First-principles data

r2SCAN+rVV10//rev-vdW-DF2 predicts that the reaction CoO(Me-amd)* → Co(Me-amd)* + O* on Co(0001) (Me-amd: N,N'-dimethylacetamidinate) (remark: the same calculation in rev-vdW-DF2 missed its lab check; its magnetic state may differ from rev-vdW-DF2's) has an Ea from the adsorbed reactant of 1.17 eV. optB88-vdW//rev-vdW-DF2 gives the reaction BBB* → B2* + B* on Si-terminated TaSi2(10-12) (remark: not checked against measurements; the surface itself rearranges) a surface reaction energy ΔE, each adsorbate in its own cell of -0.17 eV. r2SCAN+rVV10 predicts that the reaction O-H* + MoCl5 → O-MoCl4* + HCl at a full inhibitor layer of pinacolborane (bound by HBpin + H* → BC6H12O2* + H2; 2.8 per nm²) on amorphous SiO2 film surface with an areal OH density of 4.1/nm² (simulation cell cross-section 1.45 nm²) (remark: one patch of a glass that a learned potential made; the reference layer relaxed to a lower form; the slab has a lower form) has a q_Bader of the reacting O atom at the transition state of -1.40 e, a q_Bader of the reacting H atom at the transition state of 0.47 e, a q_Bader of the reacting Mo atom at the transition state of 2.18 e and a q_Bader of the reacting Cl atom at the transition state of -0.43 e. DFT-r2SCAN gives antipolar o-ZrO2 (Pbca) with 18.8% Sc cation substitution compensated by 4.69% vacancies on the O sublattice (fully relaxed, single Zr26Sc6O61 SQS) (remark: not checked against measurements) a min(apc, bpc, cpc) of 5.073 Å, a pseudocubic lattice parameter bpc, with apc ≤ bpc ≤ cpc of 5.108 Å and a long-axis lattice parameter of the pseudocubic cell of 5.187 Å. r2SCAN on HSE06 geometries gives a defect pair of a substitutional Zn atom and H in an interstitial position in diamond cubic silicon (charge 0, spin 1/2, about C1 symmetry, nucleus: Si with 3 Si at 2.32 to 2.35 Å and 1 Zn at 2.39 Å, with the most spin) (remark: probably depends on the cell's size) a net spin within the atom's Voronoi cell of 0.138 electrons. one-shot HSE06 on r2SCAN+rVV10 orbitals and geometries gives a substrate-free Hf0.5Zr0.5O2 film with a thickness of 6 cation layers, cut parallel to the (001) plane of the polar Pca21 crystal (polar c axis, alternating Hf and Zr planes, 1×2 supercell, 3 OH⁻ adsorbed on the positive surface and 3 H⁺ on the negative surface per 53 Å² cell) (remark: not checked against measurements; sensitive to the arrangement of H; the k-mesh can miss a band edge) an EA (bulk band edge, positive polar face) of 2.29 eV and an Eea relative to the bulk conduction-band edge (negatively polarised face) of 1.63 eV. RPBE//r2SCAN+rVV10 gives the removal of one surface atom as Pt(g) on O adsorbed on clean Pt(111), coverage 30.0 nm⁻² (0.80 nm^2 surface supercell) (remark: not checked against measurements; a rebuilt layer, which a real surface needn't reach; an upper bound; its electronic state is in doubt; r2SCAN+rVV10's magnetism here may be an artefact) a ΔE_rem (minimum over sites found, any ligands supplied by the surface) of 6.67 eV. r2SCAN+rVV10//rev-vdW-DF2 gives the reaction HCOOH* → HCO* + OH* on Mo(110) precovered with 1.7 PhEt per nm² (1.75 nm² cell, PhEt: ethylbenzene) (remark: not checked against measurements; the search may have missed a lower arrangement of the layer) a surface reaction energy ΔE, each adsorbate in its own cell of -1.45 eV.